First-principles data

| Formula | Symmetry | System | Functional | Remark | Result |
|---|---|---|---|---|---|
| monoclinic HfO2 | P21/c | interstitial Ta, net spin 1 μB at charge +4 and 0 μB at charge +3 | DD-r²SCAN | the spin is unsure; an unsure charge correction; such values missed their lab check | Eem for electron capture at q = +4 (vertical, if radiative) 2.18 eV; Franck-Condon photoionization energy for electron release from charge +3 3.79 eV |
| Si | - | Zn–vacancy pair, overall spin moment 0 μB when the defect charge is 0, 1 μB when it is -1 | DD-r²SCAN | it has rearranged away from the named sites; such values missed their lab check | Eem for electron capture at q = 0 (vertical, if radiative) 0.42 eV; Franck-Condon photoionization energy for electron release from charge -1 0.50 eV; vertical emission energy for radiative capture of a hole by the defect in charge state -1 0.65 eV; vertical optical ionization energy, hole to the valence band, initial charge state 0 0.73 eV |
| low quartz (SiO₂) | - | defect pair of a C atom occupying an O lattice site and a H interstitial defect, overall spin moment 0 μB when the defect charge is +1, 1 μB when it is 0 | r²SCAN | such energies were too low in their lab check | Eem for electron capture at q = +1 (vertical, if radiative) 4.84 eV; vertical optical ionization energy, hole to the valence band, initial charge state +1 1.77 eV |
| bixbyite In2O3 | Ia-3 | vacancy of In, on the In site with 6 O neighbours at a mean 2.19 Å, net spin 1 μB at charge 0 and 0 μB at charge -1 | DD-r²SCAN | one charge is never the lowest (negative U); the host also self-traps holes; such values missed their lab check | vertical emission energy for radiative capture of a hole by the defect in charge state -1 1.09 eV |
| InP | - | Ir atom occupying an In lattice site, overall spin moment 1 μB when the defect charge is +1, 2 μB when it is 0 | DD-r²SCAN | the spin is unsure; such values missed their lab check | Eem for electron capture at q = +1 (vertical, if radiative) 0.57 eV; Franck-Condon photoionization energy for electron release from charge 0 0.91 eV; vertical emission energy for radiative capture of a hole by the defect in charge state 0 0.57 eV; vertical optical ionization energy, hole to the valence band, initial charge state +1 0.91 eV |
| HfZrO₄ | Pc, No. 7 | Pt atom occupying a Hf lattice site, overall spin moment 1 μB when the defect charge is -3, 0 μB when it is -4 | DD-r²SCAN | it has rearranged away from the named sites; one charge is never the lowest (negative U); such values missed their lab check | Eem for electron capture at q = -3 (vertical, if radiative) 0.60 eV; Franck-Condon photoionization energy for electron release from charge -4 3.76 eV |
| beta-Si₃N₄ | P6₃/m, No. 176 | Ti interstitial defect, overall spin moment 3 μB when the defect charge is +1, 2 μB when it is 0 | HSE | one charge is never the lowest (negative U); such energies were too low in their lab check | Eem for electron capture at q = +1 (vertical, if radiative) 0.22 eV; Franck-Condon photoionization energy for electron release from charge 0 1.37 eV; vertical emission energy for radiative capture of a hole by the defect in charge state 0 4.39 eV; vertical optical ionization energy, hole to the valence band, initial charge state +1 5.55 eV |
| GaN | - | defect pair of a B atom occupying a Ga lattice site and a Ga monovacancy, μ_tot(q = 0) = 3 μB, μ_tot(q = -1) = 2 μB, q = -1 in a metastable atomic configuration | DD-r²SCAN | the spin is unsure; such values missed their lab check | Eem for electron capture at q = 0 (vertical, if radiative) 1.38 eV; Franck-Condon photoionization energy for electron release from charge -1 2.50 eV; vertical emission energy for radiative capture of a hole by the defect in charge state -1 1.20 eV; vertical optical ionization energy, hole to the valence band, initial charge state 0 2.31 eV |
| zinc-blende SiGe | - | Co atom occupying a Si lattice site, ordered compound, not a random alloy, M_tot(q = 0) = 1 μB, M_tot(q = -1) = 2 μB | DD-r²SCAN | may be a broken-symmetry spin state; such values missed their lab check | Eem for electron capture at q = 0 (vertical, if radiative) 0.67 eV; Franck-Condon photoionization energy for electron release from charge -1 0.81 eV; vertical emission energy for radiative capture of a hole by the defect in charge state -1 0.29 eV; vertical optical ionization energy, hole to the valence band, initial charge state 0 0.42 eV |
| AlN | - | Ni atom occupying an Al lattice site, overall spin moment 2 μB when the defect charge is +1, 3 μB when it is 0 | r²SCAN | such energies were too low in their lab check | Eem for electron capture at q = +1 (vertical, if radiative) 4.32 eV; vertical optical ionization energy, hole to the valence band, initial charge state +1 0.58 eV |
| 4H-SiC | - | W interstitial defect, overall spin moment 1 μB when the defect charge is +1, 0 μB when it is 0 | HISS | such values missed their lab check | Eem for electron capture at q = +1 (vertical, if radiative) 0.83 eV; Franck-Condon photoionization energy for electron release from charge 0 1.75 eV; vertical emission energy for radiative capture of a hole by the defect in charge state 0 1.93 eV; vertical optical ionization energy, hole to the valence band, initial charge state +1 2.86 eV |
| InGaZnO₄ | P2/m, No. 10 | In monovacancy, cations ordered, In site, first shell of 6 O with mean distance 2.19 Å, m_tot = 1 μB at q = -2 and 0 μB at q = -3 | DD-r²SCAN | such values missed their lab check | Eem for electron capture at q = -2 (vertical, if radiative) 0.63 eV; Franck-Condon photoionization energy for electron release from charge -3 3.10 eV; vertical emission energy for radiative capture of a hole by the defect in charge state -3 0.98 eV; vertical optical ionization energy, hole to the valence band, initial charge state -2 3.45 eV |
| alpha-Al2O3 | R-3c | P on O's site, net spin 0 μB at charge +3 and 1 μB at charge +2, in a metastable form at charge +3 | HSE | it has rearranged away from the named sites; one charge is never the lowest (negative U); such energies were too low in their lab check | Eem for electron capture at q = +3 (vertical, if radiative) 2.31 eV; Franck-Condon photoionization energy for electron release from charge +2 7.37 eV; vertical emission energy for radiative capture of a hole by the defect in charge state +2 0.74 eV; vertical optical ionization energy, hole to the valence band, initial charge state +3 5.80 eV |
| sinoite (Si₂N₂O) | - | Zn atom occupying a Si lattice site, overall spin moment 1 μB when the defect charge is -1, 0 μB when it is -2 | HISS | such values missed their lab check | Eem for electron capture at q = -1 (vertical, if radiative) 3.85 eV; Franck-Condon photoionization energy for electron release from charge -2 6.05 eV; vertical emission energy for radiative capture of a hole by the defect in charge state -2 1.38 eV; vertical optical ionization energy, hole to the valence band, initial charge state -1 3.58 eV |
| monoclinic ZrO₂ | - | Ru atom occupying a Zr lattice site, overall spin moment 2 μB when the defect charge is 0, 1 μB when it is -1 | HSE | the host also self-traps holes; such energies were too low in their lab check | vertical emission energy for radiative capture of a hole by the defect in charge state -1 1.93 eV; vertical optical ionization energy, hole to the valence band, initial charge state 0 3.63 eV |
| beta-Ga₂O₃ | - | As atom occupying an O lattice site, on O bonded to 3 Ga at 1.91 Å on average, magnetization 0 μB per cell at charge +3 and 1 μB per cell at charge +2, not the lowest-energy form at charge +3 | HSE | it has rearranged away from the named sites; one charge is never the lowest (negative U); the host also self-traps holes; such energies were too low in their lab check | vertical emission energy for radiative capture of a hole by the defect in charge state +2 0.57 eV |